Computed values

amorphous SiO2 with 4.1 OH per nm², carrying the product of O-H* + Mo(C6H6)2 → O-Mo(C6H6)(C6H6·H)*, reaction Mo(C6H6)(C6H6·H)* + H2 → MoH(C6H6)(C6H6·H)* + H* (with that H on an atom that held the fragment, and then MoC12H14 leaves to the gas), 1.45 nm² cell, gas at 10 Pa by transition-state theory on ωB97M-V//r2SCAN+rVV10 (remark: not checked against measurements; a lower path may exist; an upper limit; one patch of a glass that a learned potential made; the precursor's own reaction is doubtful; the slab has a lower form; with estimated vibrations) -> log10 of the net rate per site in s⁻¹ at 150 °C, for this reaction in the absence of competing ones -6.3, log10 of the net rate per site in s⁻¹ at 250 °C, for this reaction in the absence of competing ones -3.5, log10 of the net rate per site in s⁻¹ at 350 °C, for this reaction in the absence of competing ones -1.9, log10 of the net rate per site in s⁻¹ at 450 °C, for this reaction in the absence of competing ones -1.0
clean ruthenium (0001) surface, reaction Ru(tmm)(CO)3 → Ru(tmm)(CO)3* (between the inhibitors; Ru(tmm)(CO)3 = tricarbonyl(trimethylenemethane)ruthenium) at a full inhibitor layer of benzaldehyde (bound by benzaldehyde → C7H5O* + ½ H2; 2.5 per nm²), less one molecule per cell,, 1.57 nm² supercell, gas pressure 10 Pa by transition-state theory on rev-vdW-DF2//r2SCAN+rVV10 (remark: not checked against measurements; from a constrained structure, not a true saddle; the inhibitors move aside, over an unknown barrier; the top may be a constrained point on the way into the layer; with estimated vibrations) -> log10 of the net rate per site in s⁻¹ at 150 °C, for this reaction in the absence of competing ones -1.5, log10 of the net rate per site in s⁻¹ at 250 °C, for this reaction in the absence of competing ones -1.5, log10 of the net rate per site in s⁻¹ at 350 °C, for this reaction in the absence of competing ones -1.5
amorphous Al₂O₃ surface with an OH density of 7.2 nm⁻², reaction O-H* + Ru(EtCp)2 → O-Ru(EtCp)* + EtCpH (Ru(EtCp)2 = bis(ethylcyclopentadienyl)ruthenium) at a full inhibitor layer of bis(dimethylamino)dimethylsilane (bound by SiMe2(NMe2)2 + H* → SiC4H12N* + C2H7N; 1.8 per nm²), less one molecule per cell,, 1.11 nm² supercell, gas pressure 10 Pa by transition-state theory on HSE06-D3(BJ)//r2SCAN+rVV10 (remark: not checked against measurements; an unconfirmed saddle; one patch of a glass that a learned potential made; the slab has a lower form; with estimated vibrations) -> log10 of the net rate per site in s⁻¹ at 150 °C, for this reaction in the absence of competing ones -14.0, log10 of the net rate per site in s⁻¹ at 250 °C, for this reaction in the absence of competing ones -11.6, log10 of the net rate per site in s⁻¹ at 350 °C, for this reaction in the absence of competing ones -10.1
amorphous HfO₂ surface with an OH density of 6.7 nm⁻², reaction Hf(OtBu)4 → Hf(OtBu)3* + OtBu* (Hf(OtBu)4 = tetrakis(tert-butoxo)hafnium), 2.39 nm² supercell, gas pressure 10 Pa by transition-state theory on r2SCAN+rVV10 (remark: this method missed its lab check on sticking probabilities; a higher saddle may lie on the way; an approximate top, which may be no true saddle; one patch of a glass that a learned potential made; the product can fall back, so it assumes a further step that takes 1 s; with estimated vibrations) -> log10 of the net rate per site in s⁻¹ at 150 °C, for this reaction in the absence of competing ones -4.9, log10 of the net rate per site in s⁻¹ at 250 °C, for this reaction in the absence of competing ones -4.0, log10 of the net rate per site in s⁻¹ at 350 °C, for this reaction in the absence of competing ones -5.4, log10 of the net rate per site in s⁻¹ at 450 °C, for this reaction in the absence of competing ones -7.6
amorphous Si3N4 with 4.3 NH2 and 4.3 NH per nm², reaction N-H* + Ti(NMe2)4 → N-Ti(NMe2)3* + HNMe2 (Ti(NMe2)4 = tetrakis(dimethylamido)titanium) at a full inhibitor layer of acetic acid (bound by AcOH + NH2* → C2H3O2* + NH3; 4.3 per nm²), 1.16 nm² cell, gas at 10 Pa by transition-state theory on ωB97M-V//r2SCAN+rVV10 (remark: not checked against measurements; its edge-sharing tetrahedra may be unusually reactive; one patch of a glass that a learned potential made; the slab has a lower form; with estimated vibrations) -> log10 of the net rate per site in s⁻¹ at 150 °C, for this reaction in the absence of competing ones -12.9, log10 of the net rate per site in s⁻¹ at 250 °C, for this reaction in the absence of competing ones -11.3, log10 of the net rate per site in s⁻¹ at 350 °C, for this reaction in the absence of competing ones -10.2
W(110) with a (2×1) overlayer of 0.5 ML O in threefold hollow sites, reaction BuSH → SBu* + H* (by S-H scission, on the surface's metal atoms; BuSH = butanethiol), 1.13 nm² supercell, gas pressure 10 Pa by transition-state theory on optB88-vdW//r2SCAN+rVV10 (remark: r2SCAN+rVV10 missed its lab check on sticking probabilities) -> log10 of the net rate per site in s⁻¹ at 150 °C, for this reaction in the absence of competing ones 4.4, log10 of the net rate per site in s⁻¹ at 250 °C, for this reaction in the absence of competing ones 4.4, log10 of the net rate per site in s⁻¹ at 350 °C, for this reaction in the absence of competing ones 4.3, log10 of the net rate per site in s⁻¹ at 450 °C, for this reaction in the absence of competing ones 4.3